Simulation summary

Q: What does DFT-r2SCAN give for π-dysprosium borate?
A: The volume is 11 Å³ per atom.

Q: What does r2SCAN+rVV10 give for the (110) facet of ZnGa2SiAs4 in I-42m?
A: The surface energy is 0.9 J/m².

Q: What does r2SCAN+U give for Mg3W2O10 in C2/c?
A: The formation energy is -2.3 eV per atom.

Task: estimate the DFT-r2SCAN result for Hf2ZrOs4Ir2Al2Si in P-3m1.
Answer: density 15.17 g/cm³, energy above competing phases 95 meV/atom and cohesive energy 7.16 eV/atom

Task: estimate the r2SCAN+rVV10, against HSE06's band edges result for arsenic on the selenium site in GaSeI in Pca2_1.
Answer: defect's acceptor level, above the valence-band top 0.92 eV and defect's deepest level, from the nearer band edge 0.92 eV

Task: estimate the r2SCAN+rVV10 result for InSn2Bi in I-42d.
Answer: formation energy 0.1 eV per atom

Q: What does DFT-r2SCAN give for yttrium metaborate in Ibam?
A: The shear modulus is 64 GPa and the Young's modulus is 169 GPa.

Q: What does r2SCAN+U give for the (301) facet of cadmium pyrovanadate in I4_1md (remark: may be polar)?
A: The surface energy is 0.9 J/m².

Q: What does DFT-r2SCAN give for the (311) facet of Y2RuCu in Fm-3m?
A: The surface energy is 1.4 J/m².

Task: estimate the DFT-r2SCAN result for LaRuIrSi2 in I-4m2.
Answer: net magnetic moment 0.0 μB per atom

Task: estimate the r2SCAN+rVV10 result for NaMo3Se3 in P6_3/m.
Answer: bulk modulus 47 GPa

Task: estimate the DFT-r2SCAN result for Ca23CeW7PoO48 in P-1.
Answer: volume 13 Å³ per atom

Q: What does DFT-r2SCAN give for CuNiO2 in R-3m?
A: The volume is 10 Å³ per atom.

Task: estimate the DFT-r2SCAN result for Zn3Ga4Al3Ge3N13 in C222_1.
Answer: density 5.49 g/cm³, energy above competing phases 10 meV/atom and cohesive energy 4.59 eV/atom

Task: estimate the DFT-r2SCAN result for Hf3Zr3Mo4N6S8Br4F2 in P3.
Answer: net magnetic moment 0.0 μB per atom

Q: What does DFT-r2SCAN give for the (001) surface of Mo4NiPt3 in Pmmn?
A: The surface energy is 2.4 J/m².

Q: What does DFT-PBEsol give for YbPtAuIn in F-43m?
A: The volume is 19 Å³ per atom.

Task: estimate the DFT-r2SCAN result for CoCu2Be8Al in R3m.
Answer: shear modulus 150 GPa and Young's modulus 338 GPa

Task: estimate the HSE06 with spin-orbit coupling result for Li13InNb14O28 in R3.
Answer: narrowing of HSE06's band gap by spin-orbit coupling 0.06 eV

Task: estimate the DFT-r2SCAN result for germanium arsenide in P-1.
Answer: bulk modulus 17 GPa

Q: What does DD-r2SCANH give for beryllium silicon nitride in Pca2_1?
A: The calculated band gap is 6.8 eV.

Task: estimate the DFT-r2SCAN result for NbFeSn in Pnma.
Answer: energy of the cheapest swap of two unlike atoms 0.56 eV

Q: What does DFT (LDA) give for a dilute Cu solute in W5Si3 in P4/nmm?
A: The heat of solution of Cu is 0.97 eV, the heat of solution of Cu at saturation is 0.97 eV, the change of volume by one atom of Cu is -0.8 Å³ and the excess of the heat at saturation over that from the element is 0.00 eV.

Q: What does DFT-HSE06 give for Na2Ba2(O2)3 in C2/m?
A: The calculated least direct gap is 4.02 eV and the calculated band gap with spin-orbit coupling is 4.02 eV.